| crystal | system | theory | remark | result |
|---|---|---|---|---|
| Ir(CH₂CHCH₂)(ads) on Ir(100) | - | rev-vdW-DF2 | - | shortest bond from adsorbate Ir to surface Ir 2.49 Å; shortest bond from adsorbate C to surface Ir 2.14 Å; C-H bond length within the adsorbate 1.10 Å; C-C bond length within the adsorbate 1.49 Å; Ir-C bond length within the adsorbate 2.06 Å |
| initially bare Si(100), with buckled dimers (p(2×2)), after adsorbing 3.4 I per nm² | removal of one surface atom as SiI2(g), 1.18 nm² cell | RPBE//r2SCAN+rVV10 | not checked against measurements; an upper bound | removal energy (at the easiest site found, with any ligands taken from the surface) 4.13 eV |
| calcium- and hafnium-codoped wurtzite AlN, with 8.33% and 8.33% of cation sites occupied, respectively | (0001) film, +2% biaxial strain, Al₄₀Ca₄Hf₄N₄₈ SQS cell, homogeneous polarization switching via the h-BN-like structure | r2SCAN+rVV10 | not checked against measurements | switching barrier 236.2 meV per formula unit; energy of the reversed state relative to the start, with the dopants left in place 12.3 meV per formula unit; spontaneous polarization (half the charge switched along c) 111.6 μC/cm² |
| zircon (ZrSiO₄) | fluorine-aluminum pair (F_O–Al_Si), charge -1, spin 1/2, about Cs symmetry, nucleus: Al with 3 O at 1.70 to 1.71 Å and 1 F at 1.74 Å, part of the defect, 3.86 Å from the atom with the most spin | r2SCAN on HSE06 geometries | the isotropic part lacks core polarization | isotropic ²⁷Al hyperfine coupling a 0.01 MHz; axial ²⁷Al hyperfine coupling b (A∥ = a + 2b) 0.23 MHz |
| dissociation of adsorbed HCOOH into adsorbed COOH and H on Mo(110) with 2.3 preadsorbed Cp ligands per nm² | A = 1.75 nm² | rev-vdW-DF2 | not checked against measurements | reaction energy (each species adsorbed separately) -0.54 eV |
| hydroxylated m-HfO₂(001) (7.6 bridging OH nm⁻²) | reaction O-Zr(NMe2)3* + H2O → O-Zr(NMe2)2(OH)* + HNMe2 (co-reactant's ligand exchange; following O-H* + Zr(NMe2)4 → O-Zr(NMe2)3* + HNMe2; the grafted Zr is bonded to two O and one OH of the surface), simulation cell of area 1.06 nm² | r2SCAN+rVV10 | - | highest occupied level of the slab (after the step, with any gaseous product gone, relative to vacuum) -5.25 eV; lowest unoccupied level of the slab (after the step, with any gaseous product gone, relative to vacuum) -1.57 eV; change in the cell's outward dipole (after the step, with any gaseous product gone, from the surface before the step) 0.16 e Å |
| shorted parallel-plate capacitor made of (0001)-oriented WZ GaN and (111)-oriented, vanadium-terminated VN electrodes | thickness 8 cation planes, NaCl-type VN strained to the film, monodomain | r2SCAN+rVV10 | not checked against measurements | lower principal strain of the electrode to fit the film (positive if tensile) -3.2 %; higher principal strain of the electrode to fit the film (positive if tensile) -3.2 % |
| cubic ZnTe | phosphorus dopant on a tellurium site, net charge -1 e | r2SCAN | - | displacement of P from the lattice site 0.01 Å |
| clean (101̄0) facet of AlN | etch step *AlBr + HBr(g) → *AlBr-Br + H (on 1 N), where Br is shared with Al (HBr splitting its H-Br bond; once the site has reacted with 1 HBr), in-plane cell area of 0.93 nm² | rev-vdW-DF2//r2SCAN+rVV10 | not checked against measurements; other bonds change too; the product isn't quite the equation's | reaction energy (from the separated reactants to the product) -2.91 eV |
| clean Cu(111) | C atom (bonded to 3 H and Cl) of intact adsorbed CH3Cl, surface coverage 1.14 nm⁻² | r2SCAN ΔSCF on r2SCAN+rVV10 geometries | not checked against measurements | core-level C 1s binding-energy shift (relative to C bonded to 3 H and Cl in gaseous CH3Cl, after adding the adsorbate-free surface's work function) -1.89 eV; initial-state part of the C 1s shift (relative to C bonded to 3 H and Cl in gaseous CH3Cl, after adding the adsorbate-free surface's work function) 0.99 eV; final-state (screening) part of the C 1s shift (relative to C bonded to 3 H and Cl in gaseous CH3Cl, after adding the adsorbate-free surface's work function) -2.88 eV |
| amorphous indium zinc oxide with an atomic In:Zn ratio of 5:1 | In atom (neighbours O at 2.14, 2.15, 2.19, 2.20, 2.25 and 2.32 Å; nearest metal In at 3.27 Å; 2.37 Å from the defect) at interstitial H (charge +1; as a hydroxyl; nearest metals Zn at 2.3 Å, In at 2.4 Å, In at 2.4 Å, In at 2.6 Å and In at 3.7 Å) | r2SCAN | not checked against measurements; a learned potential made the glass; without the cell's charged background, about 0.2 eV higher per unit of positive charge; with the core hole its sign may differ | initial-state In 1s binding-energy shift (relative to its element's mean in the defect-free film) 0.08 eV; initial-state In 1s binding-energy shift (relative to the same atom without the defect) 0.41 eV |
| hydroxylated α-cristobalite SiO₂(101) (single silanols, 4.9 OH/nm²) | band of the Si-O stretch of OH bonded to Hf and Si (one mode per cell) at the reacting site after the step Hf-O-H* + Ti(OMe)4 → Hf-O-Ti(OMe)3* + MeOH (earlier: HfCl4 binds at O-H and loses Cl as HCl, then H2O replaces the grafted group's Cl with OH, releasing HCl (three times)), simulation cell of 1.6 nm² | PBEsol | such values missed their lab check in r2SCAN+rVV10; the product may have lower forms | harmonic wavenumber 829 cm-1 |